compound; case; theory; shortest Cr–Ta interatomic distance [Å]; deformation energy of the sheet [eV]
one Cr atom on a free-standing 1H-TaS2 sheet with an O impurity on one S site of the upper surface; TS for passing through the sheet; rev-vdW-DF2; 2.43; 3.83